DFT results

## 14H-carborundum (space group P3m1)
HSE06@PBE results
calculated Eg: 2.73 eV
lab value: SiC (6H, P63mc): band gap = 3.0 eV (300 K)

## PtNiGeSi (space group Pm), +2% biaxial strain in the (100) plane
PET-OMat-S (machine-learned potential) results
cell volume per atom: 14.7 Å^3/atom

## BaZn₂PAs (space group P4mm)
PET-MAD-S 1.6 (machine-learned potential) results
remark: without LO-TO splitting
ω_max(Γ): 300 1/cm

## ordered Ge₁.₅Si₁.₅N₄ (space group Pm), uniaxially strained by -2.25% along [010]
GGA-PBEsol results
cell volume per atom: 11.2 Å^3/atom